According to RPBE//rev-vdW-DF2, the reaction Ta(N(CH3)2)2* → Ta(N(CH3)2)* + N(CH3)2* on Al-terminated Al3Ta(110) precovered with 17.2 Al per nm² (1.4 nm² cell) (remark: this method puts whole depositions too far uphill; the surface itself rearranges; an adsorbed state may be short-lived) has a reaction energy (each species adsorbed separately) of -0.26 eV.
At the r2SCAN+rVV10//rev-vdW-DF2 level, the reaction Si3H8* → SiH3SiHSiH3* + H* on Ru/Si-terminated CsCl-type RuSi(110) precovered with 3.1 PF3 per nm² (0.97 nm² cell) (remark: not checked against measurements; an adsorbate has partly split; it may split as it lands; an adsorbed state may be short-lived) shows a reaction energy (each species adsorbed separately) of -0.15 eV.